Simulation summary

With r2SCAN, we obtain for ScNiAsH [P-6m2] an energy above competing phases of -23 meV/atom and a states at Fermi level of 0.23 per eV per atom.